DFT results

[HSE06 on r²SCAN geometries] amorphous form of InGaZnO₄, O atom (neighbours Zn at 1.89 Å (which has 4 O), Zn at 2.03 Å (4 O), Zn at 2.04 Å (3 O), In at 2.45 Å (6 O); 2.59 Å from the defect) at an O vacancy (charge 0; the missing O was bonded to 1 In and 3 Zn; nearest metals Zn at 1.6 Å, Zn at 1.8 Å, In at 1.9 Å, Zn at 2.5 Å and Ga at 3.3 Å) (remark: such values missed their lab check; a learned potential made the glass): nuclear quadrupole coupling constant C_Q of ¹⁷O = -2.23 MHz, asymmetry parameter of the nuclear quadrupole interaction = 0.79